| compound | system | method | remark | result |
|---|---|---|---|---|
| Nb(CH$_3$)$_3$Cl$_2$ + OH → Nb(CH$_2$)(CH$_3$)$_2$Cl$_2$ + H$_2$O (abstraction, gas phase) | - | transition-state theory with Eckart tunneling on r2SCAN-D4//ωB97X-D3(BJ) | not checked against measurements | decadic logarithm of the reaction rate constant in cm³ per molecule per second at 100 °C in the high-pressure limit -9.4; decadic logarithm of the reaction rate constant in cm³ per molecule per second at 200 °C in the high-pressure limit -9.6; decadic logarithm of the reaction rate constant in cm³ per molecule per second at 300 °C in the high-pressure limit -9.9; decadic logarithm of the reaction rate constant in cm³ per molecule per second at 400 °C in the high-pressure limit -10.2 |
| (2×1) dimer reconstruction of silicon (100) bearing one chemisorbed hydrogen atom on each dimer atom | reaction Si-H* + AlMe3 → Si-Me* + AlHMe2 (ligand's swap with surface hydrogen), simulation box cross-sectional area: 1.18 nm2 | HSE06-D3(BJ)//r2SCAN+rVV10 | not checked against measurements | E(TS) − E(adsorbed reactants) 0.92 eV; saddle-point energy relative to the reactant asymptote 0.31 eV; E$_a$,rev (from adsorbed products) 0.99 eV; overall energy barrier including desorption (largest rise from any state to a subsequent one) 0.92 eV |
| bare Cu(111) surface | C atom (bonded to O and Ru) of intact adsorbed tricarbonyl(1,3-cyclohexadiene)ruthenium, at a coverage of 1.14/nm² | RPBE ΔSCF on r2SCAN+rVV10 geometries | not checked against measurements; partly dissociated, with a bond stretched by over 18%; at best metastable, as a reacted form is lower | core-level C 1s binding-energy shift (relative to C bonded to O and Ru in gaseous Ru(chd)(CO)3, after adding the adsorbate-free surface's work function) -1.90 eV |
| α-cristobalite SiO$_2$(101) surface with 4.9 single silanol groups per nm² | band of the O-H stretch of hydrogen-bonded OH bonded to Si (one mode per cell) at the reacting site after the step O-SiMe3* + MgCp2 → O-Mg(C5H5)* + Si(C5H5)Me3 (earlier: SiMe3(NMe2) binds at O-H and loses NMe2 as HNMe2), computational cell 1.6 nm² in area | r2SCAN+rVV10 | not checked against measurements; the product may have lower forms | infrared band strength per cell for out-of-plane polarisation 3.6 km/mol |